When the Zr₃Al₂ (100) surface (space group P4₂/mnm, no. 136) (thickness t = 11.4 Å) is calculated with GGA-PBEsol, the N(E) within ~0.2 eV of EF is 1.205 states/eV per atom.